Calculated properties

barium zirconium fluoride BaZrF6 (space group Fm-3m) by DFT-r2SCAN -> occupied Ba p-band center -7.91 eV